HSE06+BSE predicts that CsC2O2 [No. 12] has a binding energy of the lowest Q = 0 exciton of 2.931 eV.
In experiments on CO2 (cubic), the refractive index is 1.4 (at 589 nm, solid CO2). HSE06+BSE gives alpha-cristobalite-like CO2 [P41212] a binding energy of the lowest Q = 0 exciton of 0.901 eV, an E_X (lowest bright state) of 8.252 eV and a refractive index at 589 nm including excitonic effects of 1.807.